Relaxed structures from a DFT study of interstitial Be at the perfect screw dislocation in Si (Fd-3m)

They can include metastable forms and reference structures, such as a clean host or a free molecule. Learned potentials proposed many of the starting structures, and made any amorphous part.

The defect in the dipole's cell (BeSi576, charge +2), relaxed in r2SCAN:
577
Lattice="20.3435 -18.8596 1.9249 19.8426 18.8596 -1.9245 0 0 15.3992" pbc="T T T"
Si 28.893 9.821 -0.961
Si 13.286 8.963 -0.685
Si 26.658 9.086 -0.74
Si 24.428 5.974 -0.559
Si 13.279 6.608 -0.624
Si 15.504 9.772 -0.551
Si 24.413 13.012 -0.578
Si 17.76 5.88 -0.463
Si 19.977 6.689 -0.458
Si 19.972 9.045 -0.497
Si 22.193 9.85 -0.541
Si 15.506 12.129 -0.517
Si 22.189 12.208 -0.486
Si 17.723 12.933 -0.444
Si 17.785 3.526 -0.325
Si 17.702 15.288 -0.312
Si 19.912 16.105 -0.292
Si 13.568 -0.452 0.049
Si 15.731 0.367 -0.03
Si 39.058 0.386 0.01
Si 19.849 18.456 -0.044
Si 5.595 0.441 0.081
Si 28.795 0.532 0.286
Si 24.654 -3.523 0.396
Si 13.504 -2.81 0.36
Si 5.485 2.785 0.36
Si 34.526 3.473 0.387
Si 32.306 2.65 0.507
Si 11.319 -3.701 0.644
Si 26.942 -2.733 0.626
Si 7.718 3.505 0.611
Si 11.309 -6.019 0.717
Si 7.711 5.879 0.708
Si 30.024 6.682 0.838
Si 29.147 -9.044 0.925
Si 29.153 -6.681 0.851
Si 30.025 9.039 0.917
Si 9.056 -6.681 1.041
Si 9.929 9.009 0.979
Si 9.926 6.646 1.054
Si 31.365 -5.906 1.195
Si 27.786 3.716 1.225
Si 27.77 6.032 1.16
Si 12.164 9.756 1.197
Si 25.546 9.855 1.234
Si 31.359 -3.532 1.293
Si 14.408 5.845 1.348
Si 25.545 12.219 1.299
Si 6.764 -2.663 1.377
Si 12.202 2.678 1.351
Si 16.629 6.648 1.438
Si 23.318 6.718 1.395
Si 16.625 9.004 1.39
Si 23.317 9.076 1.368
Si 18.846 9.808 1.43
Si 14.384 12.911 1.397
Si 4.545 -3.484 1.499
Si 33.588 -2.801 1.535
Si 25.551 2.982 1.47
Si 14.422 3.487 1.492
Si 21.099 5.914 1.474
Si 18.839 12.163 1.476
Si 21.056 12.97 1.462
Si 10.284 -0.549 1.603
Si 18.907 2.742 1.634
Si 21.115 3.558 1.605
Si 21.029 15.324 1.605
Be 25.419 -1.503 1.742
Si 33.466 -0.458 1.811
Si 25.475 0.668 1.79
Si 23.326 -0.325 1.908
Si 2.196 0.416 1.906
Si 12.403 0.355 1.884
Si 18.982 0.393 1.901
Si 35.693 0.36 1.911
Si 16.776 -0.429 1.953
Si 6.675 -0.339 2.028
Si 19.156 -16.122 2.181
Si 21.367 -15.308 2.203
Si 21.249 -3.519 2.202
Si 16.829 -2.781 2.187
Si 21.346 -12.953 2.335
Si 19.095 -6.689 2.342
Si 14.617 -3.587 2.291
Si 23.503 -2.753 2.305
Si 35.653 2.703 2.263
Si 4.36 3.571 2.287
Si 16.883 -12.217 2.373
Si 23.565 -12.155 2.413
Si 16.878 -9.856 2.425
Si 23.566 -9.797 2.448
Si 19.103 -9.051 2.385
Si 14.633 -5.942 2.421
Si 21.323 -5.884 2.358
Si 14.658 -13.023 2.462
Si 25.806 -6.65 2.546
Si 10.154 -2.772 2.511
Si 31.144 3.468 2.549
Si 12.418 -9.087 2.621
Si 25.788 -9.003 2.59
Si 12.418 -6.739 2.63
Si 28.052 -5.921 2.744
Si 28.108 -3.572 2.664
Si 8.812 2.866 2.658
Si 31.145 5.839 2.69
Si 28.774 0.526 2.78
Si 8.71 0.561 2.933
Si 28.895 9.833 2.897
Si 7.936 -5.864 3.033
Si 11.059 5.847 3.048
Si 32.515 -6.754 3.116
Si 28.89 2.84 3.072
Si 26.663 9.081 3.139
Si 7.946 -3.496 3.154
Si 11.06 3.481 3.185
Si 13.283 6.633 3.233
Si 26.664 6.723 3.151
Si 13.279 8.994 3.171
Si 30.285 -2.788 3.26
Si 24.436 5.955 3.321
Si 15.504 9.78 3.3
Si 22.189 9.843 3.308
Si 15.5 12.136 3.334
Si 24.409 13.002 3.262
Si 17.753 5.873 3.385
Si 19.973 6.681 3.392
Si 19.969 9.038 3.353
Si 22.187 12.201 3.361
Si 17.717 12.942 3.408
Si 34.716 -3.593 3.452
Si 3.394 -2.717 3.481
Si 15.559 2.7 3.474
Si 22.236 2.772 3.545
Si 17.773 3.517 3.522
Si 24.441 3.599 3.459
Si 17.694 15.298 3.542
Si 36.927 -2.785 3.553
Si 26.712 -0.433 3.604
Si 19.905 16.109 3.563
Si 3.24 -0.377 3.822
Si 36.871 -0.432 3.783
Si 15.603 0.358 3.829
Si 39.079 0.384 3.834
Si 19.829 18.459 3.83
Si 13.378 -0.458 3.931
Si 20.093 -0.4 3.851
Si 5.405 0.435 3.9
Si 22.286 0.418 3.853
Si 32.479 0.353 3.856
Si 22.493 -16.095 4.102
Si 18.028 -15.346 4.138
Si 17.947 -3.572 4.124
Si 20.159 -2.748 4.118
Si 30.358 -0.559 4.147
Si 13.489 -2.802 4.209
Si 5.472 2.793 4.213
Si 34.514 3.485 4.248
Si 18.004 -12.989 4.277
Si 24.687 -12.936 4.34
Si 20.225 -12.184 4.269
Si 20.219 -9.826 4.312
Si 15.754 -6.728 4.333
Si 22.436 -6.666 4.312
Si 17.973 -5.926 4.261
Si 24.652 -3.534 4.293
Si 13.535 -12.248 4.432
Si 15.756 -9.086 4.365
Si 22.441 -9.026 4.356
Si 24.667 -5.892 4.428
Si 26.873 -2.738 4.402
Si 32.291 2.678 4.387
Si 26.911 -12.159 4.513
Si 13.536 -9.893 4.499
Si 26.916 -9.806 4.533
Si 11.257 -3.525 4.458
Si 7.657 3.681 4.498
Si 11.267 -5.899 4.554
Si 7.671 5.999 4.577
Si 29.168 -6.72 4.729
Si 30.019 6.65 4.681
Si 29.149 -9.07 4.786
Si 9.937 9.011 4.84
Si 30.019 9.014 4.76
Si 9.051 -6.664 4.9
Si 9.924 6.656 4.906
Si 31.413 -6.035 5.033
Si 27.804 5.881 5.024
Si 31.44 -3.718 5.123
Si 27.812 3.502 5.118
Si 12.163 9.769 5.077
Si 25.532 9.877 5.083
Si 6.773 -2.695 5.198
Si 12.211 2.649 5.229
Si 14.407 5.832 5.195
Si 16.625 9.001 5.239
Si 23.312 9.076 5.219
Si 25.532 12.23 5.152
Si 4.551 -3.501 5.337
Si 14.43 3.47 5.346
Si 21.095 5.909 5.323
Si 16.629 6.642 5.289
Si 23.31 6.718 5.251
Si 18.847 9.807 5.278
Si 18.843 12.165 5.322
Si 14.387 12.912 5.259
Si 21.062 12.974 5.31
Si 33.613 -2.814 5.389
Si 25.59 2.757 5.351
Si 8.69 0.53 5.454
Si 18.901 2.741 5.479
Si 21.113 3.551 5.456
Si 21.038 15.331 5.451
Si 25.675 0.397 5.608
Si 33.655 -0.454 5.688
Si 6.571 -0.372 5.734
Si 18.966 0.391 5.728
Si 16.777 -0.434 5.755
Si 23.455 -0.39 5.767
Si 2.194 0.414 5.805
Si 35.822 0.361 5.765
Si 12.3 0.324 5.878
Si 19.163 -16.125 6.025
Si 21.375 -15.317 6.048
Si 16.825 -2.784 6.027
Si 14.614 -3.595 6.134
Si 21.282 -3.542 6.072
Si 23.493 -2.728 6.134
Si 35.671 2.701 6.104
Si 4.356 3.572 6.142
Si 21.351 -12.96 6.183
Si 16.88 -12.215 6.226
Si 19.097 -9.056 6.237
Si 19.088 -6.7 6.197
Si 21.308 -5.897 6.212
Si 14.658 -13.017 6.323
Si 23.571 -12.16 6.261
Si 16.875 -9.858 6.277
Si 23.565 -9.803 6.297
Si 14.631 -5.949 6.261
Si 12.407 -9.091 6.442
Si 25.796 -9.035 6.438
Si 12.407 -6.733 6.431
Si 25.796 -6.677 6.389
Si 28.032 -3.534 6.446
Si 8.821 2.752 6.366
Si 31.123 3.482 6.43
Si 10.164 -2.882 6.505
Si 31.135 5.852 6.549
Si 28.02 -5.899 6.57
Si 30.36 -0.586 6.667
Si 28.892 9.815 6.739
Si 10.266 -0.577 6.782
Si 7.919 -5.86 6.892
Si 30.272 -2.892 6.95
Si 11.042 5.842 6.896
Si 26.654 6.725 6.948
Si 32.512 -6.737 7.02
Si 7.916 -3.495 7.033
Si 11.028 3.475 7.011
Si 13.286 8.962 7.018
Si 26.657 9.075 6.959
Si 28.916 2.755 7.067
Si 24.442 5.918 7.149
Si 13.279 6.607 7.079
Si 24.412 13.012 7.122
Si 17.76 5.879 7.237
Si 19.978 6.683 7.243
Si 19.973 9.041 7.202
Si 15.504 9.772 7.151
Si 22.193 9.849 7.159
Si 15.506 12.13 7.186
Si 22.189 12.208 7.214
Si 34.718 -3.595 7.314
Si 3.413 -2.719 7.324
Si 15.578 2.706 7.331
Si 24.452 3.556 7.27
Si 17.722 12.935 7.258
Si 36.924 -2.783 7.416
Si 22.237 2.764 7.391
Si 17.787 3.525 7.377
Si 17.701 15.29 7.392
Si 19.911 16.108 7.41
Si 32.394 0.323 7.563
Si 22.278 0.413 7.637
Si 13.569 -0.453 7.747
Si 3.369 -0.375 7.68
Si 20.074 -0.405 7.681
Si 26.67 -0.39 7.676
Si 36.869 -0.433 7.681
Si 15.734 0.365 7.669
Si 39.058 0.387 7.707
Si 19.847 18.459 7.655
Si 5.594 0.441 7.781
Si 22.487 -16.092 7.963
Si 18.039 -15.34 7.982
Si 17.938 -3.568 7.974
Si 20.147 -2.754 7.954
Si 28.778 0.532 7.975
Si 18.011 -12.986 8.124
Si 20.229 -12.182 8.115
Si 17.963 -5.924 8.11
Si 24.65 -3.516 8.108
Si 13.505 -2.812 8.059
Si 5.485 2.786 8.061
Si 34.525 3.471 8.086
Si 24.688 -12.932 8.2
Si 20.221 -9.827 8.16
Si 15.75 -9.084 8.216
Si 22.442 -9.027 8.206
Si 15.743 -6.727 8.185
Si 22.436 -6.671 8.158
Si 32.307 2.648 8.206
Si 13.524 -12.23 8.285
Si 13.522 -9.866 8.348
Si 24.658 -5.873 8.258
Si 11.32 -3.702 8.343
Si 26.869 -2.704 8.256
Si 7.717 3.506 8.312
Si 26.905 -12.139 8.414
Si 26.912 -9.79 8.412
Si 11.308 -6.021 8.417
Si 7.711 5.88 8.412
Si 30.016 6.673 8.54
Si 29.147 -9.047 8.633
Si 29.152 -6.685 8.562
Si 30.023 9.032 8.617
Si 9.056 -6.686 8.741
Si 9.926 9.016 8.687
Si 9.924 6.651 8.76
Si 31.365 -5.909 8.895
Si 27.751 3.689 8.931
Si 27.765 6.008 8.86
Si 12.162 9.758 8.9
Si 25.547 9.851 8.932
Si 31.364 -3.535 8.992
Si 14.408 5.844 9.048
Si 25.546 12.216 8.997
Si 6.764 -2.663 9.077
Si 12.203 2.676 9.052
Si 16.629 6.647 9.137
Si 23.324 6.705 9.086
Si 16.626 9.003 9.09
Si 23.32 9.065 9.062
Si 18.846 9.807 9.128
Si 14.381 12.912 9.099
Si 4.545 -3.484 9.199
Si 33.59 -2.804 9.237
Si 25.567 2.796 9.206
Si 14.423 3.486 9.192
Si 21.104 5.906 9.172
Si 18.839 12.163 9.175
Si 21.055 12.973 9.161
Si 10.286 -0.55 9.303
Si 18.912 2.737 9.332
Si 21.122 3.549 9.303
Si 21.028 15.326 9.305
Si 33.476 -0.459 9.508
Si 25.495 0.437 9.506
Si 23.335 -0.384 9.611
Si 2.195 0.418 9.607
Si 12.406 0.353 9.583
Si 18.983 0.387 9.601
Si 35.7 0.36 9.609
Si 16.778 -0.432 9.653
Si 6.675 -0.338 9.728
Si 19.155 -16.121 9.88
Si 21.367 -15.307 9.902
Si 21.275 -3.543 9.909
Si 16.831 -2.784 9.887
Si 21.346 -12.952 10.035
Si 19.086 -6.703 10.041
Si 14.619 -3.59 9.991
Si 23.483 -2.725 9.958
Si 35.655 2.704 9.962
Si 4.36 3.574 9.987
Si 16.881 -12.221 10.072
Si 23.565 -12.152 10.113
Si 16.873 -9.863 10.124
Si 23.565 -9.794 10.147
Si 19.095 -9.06 10.084
Si 14.632 -5.944 10.121
Si 21.304 -5.897 10.054
Si 14.657 -13.025 10.161
Si 25.793 -6.634 10.228
Si 10.156 -2.773 10.21
Si 31.157 3.485 10.248
Si 12.415 -9.09 10.321
Si 25.785 -8.989 10.288
Si 12.417 -6.741 10.329
Si 28.048 -3.501 10.299
Si 28.028 -5.867 10.419
Si 8.813 2.865 10.357
Si 31.154 5.85 10.389
Si 28.803 0.564 10.495
Si 8.71 0.56 10.633
Si 28.894 9.832 10.595
Si 7.936 -5.866 10.732
Si 11.059 5.846 10.748
Si 32.511 -6.751 10.818
Si 28.909 2.87 10.768
Si 26.662 6.722 10.844
Si 26.664 9.079 10.837
Si 7.947 -3.497 10.853
Si 30.253 -2.774 10.931
Si 11.06 3.48 10.885
Si 13.283 6.633 10.933
Si 13.279 8.995 10.871
Si 24.439 5.942 11.011
Si 19.97 9.037 11.049
Si 15.505 9.78 11
Si 22.19 9.845 10.998
Si 15.499 12.136 11.034
Si 24.41 13.002 10.96
Si 24.449 3.586 11.126
Si 17.755 5.872 11.082
Si 19.974 6.68 11.086
Si 22.187 12.201 11.056
Si 17.717 12.941 11.108
Si 34.711 -3.593 11.157
Si 3.395 -2.716 11.181
Si 15.561 2.698 11.172
Si 22.242 2.774 11.248
Si 17.774 3.516 11.217
Si 17.694 15.297 11.243
Si 36.923 -2.784 11.257
Si 19.905 16.109 11.264
Si 26.765 -0.332 11.386
Si 3.24 -0.377 11.521
Si 36.872 -0.431 11.485
Si 15.605 0.357 11.528
Si 22.282 0.424 11.515
Si 39.079 0.386 11.536
Si 19.829 18.459 11.531
Si 13.38 -0.46 11.631
Si 20.098 -0.402 11.553
Si 5.406 0.436 11.599
Si 32.5 0.357 11.553
Si 22.493 -16.092 11.802
Si 18.03 -15.345 11.838
Si 17.953 -3.57 11.828
Si 20.164 -2.752 11.804
Si 30.381 -0.548 11.822
Si 24.635 -3.493 11.944
Si 13.491 -2.803 11.909
Si 5.472 2.794 11.912
Si 34.521 3.489 11.948
Si 18.006 -12.988 11.977
Si 24.687 -12.932 12.04
Si 20.226 -12.182 11.969
Si 20.22 -9.824 12.011
Si 15.755 -6.727 12.034
Si 22.437 -6.661 12.003
Si 17.974 -5.925 11.96
Si 13.541 -12.241 12.132
Si 15.758 -9.083 12.065
Si 22.442 -9.02 12.055
Si 24.659 -5.854 12.106
Si 26.841 -2.649 12.052
Si 32.299 2.681 12.082
Si 26.91 -12.151 12.214
Si 13.539 -9.888 12.199
Si 26.911 -9.795 12.229
Si 11.258 -3.525 12.158
Si 7.657 3.683 12.197
Si 11.267 -5.9 12.253
Si 7.67 6.001 12.274
Si 29.147 -6.675 12.412
Si 30.023 6.657 12.379
Si 29.137 -9.039 12.482
Si 9.933 9.021 12.529
Si 30.021 9.02 12.46
Si 9.051 -6.665 12.599
Si 9.922 6.663 12.6
Si 31.402 -6.023 12.73
Si 27.806 5.895 12.722
Si 31.406 -3.705 12.803
Si 27.815 3.52 12.809
Si 12.161 9.774 12.774
Si 25.532 9.88 12.779
Si 6.774 -2.695 12.897
Si 12.212 2.647 12.928
Si 14.408 5.831 12.894
Si 23.304 6.734 12.927
Si 16.627 9 12.938
Si 23.31 9.085 12.91
Si 25.532 12.232 12.85
Si 4.552 -3.501 13.036
Si 25.581 2.808 13.049
Si 14.43 3.469 13.045
Si 21.093 5.918 13.022
Si 16.63 6.641 12.987
Si 18.848 9.807 12.976
Si 18.844 12.164 13.02
Si 14.384 12.913 12.957
Si 21.064 12.972 13.008
Si 33.592 -2.811 13.087
Si 21.108 3.562 13.144
Si 21.04 15.329 13.149
Si 8.69 0.531 13.152
Si 18.899 2.745 13.175
Si 25.67 0.461 13.325
Si 33.659 -0.453 13.39
Si 6.571 -0.372 13.432
Si 23.458 -0.369 13.44
Si 18.965 0.395 13.42
Si 16.777 -0.432 13.457
Si 2.194 0.415 13.506
Si 35.826 0.362 13.469
Si 12.3 0.323 13.577
Si 19.164 -16.124 13.725
Si 21.376 -15.314 13.749
Si 16.825 -2.782 13.725
Si 14.614 -3.593 13.835
Si 21.292 -3.533 13.765
Si 23.507 -2.707 13.811
Si 35.675 2.703 13.805
Si 4.357 3.572 13.842
Si 21.353 -12.957 13.883
Si 16.884 -12.211 13.925
Si 19.101 -9.051 13.936
Si 19.094 -6.694 13.895
Si 21.316 -5.888 13.906
Si 14.662 -13.014 14.021
Si 23.572 -12.155 13.962
Si 16.878 -9.854 13.977
Si 23.566 -9.797 13.995
Si 14.633 -5.948 13.961
Si 12.41 -9.087 14.142
Si 25.793 -9.018 14.134
Si 12.409 -6.73 14.131
Si 25.789 -6.651 14.069
Si 28.011 -3.475 14.09
Si 8.821 2.752 14.063
Si 31.127 3.481 14.125
Si 10.164 -2.882 14.204
Si 31.134 5.853 14.246
Si 28.006 -5.855 14.271
Si 30.361 -0.577 14.341
Si 10.266 -0.577 14.482
Si 7.919 -5.859 14.591
Si 11.043 5.842 14.589
Si 26.655 6.739 14.644
Si 32.506 -6.731 14.714
Si 7.917 -3.495 14.733
Si 30.261 -2.875 14.65
Si 11.028 3.475 14.706
Si 28.913 2.759 14.756
Si 24.415 3.63 14.924
Si 34.709 -3.594 15.008
Si 3.415 -2.719 15.022
Si 15.577 2.708 15.031
Si 36.919 -2.783 15.114
Si 22.224 2.789 15.088
Si 32.391 0.327 15.262
Si 22.283 0.433 15.304
Si 3.37 -0.376 15.379
Si 20.074 -0.389 15.379
Si 36.868 -0.434 15.384
Si 26.659 -0.335 15.378
Si 20.147 -2.737 15.634
Si 22.488 -16.092 15.662
Si 18.042 -15.337 15.683
Si 17.939 -3.563 15.674
Si 18.014 -12.983 15.824
Si 20.233 -12.177 15.815
Si 17.969 -5.919 15.808
Si 24.689 -12.932 15.898
Si 20.225 -9.82 15.859
Si 15.753 -9.081 15.916
Si 22.449 -9.02 15.907
Si 15.747 -6.723 15.885
Si 22.442 -6.659 15.856
Si 13.526 -12.23 15.984
Si 13.524 -9.865 16.047
Si 24.678 -5.887 15.974
Si 26.905 -12.136 16.11
Si 26.912 -9.786 16.104
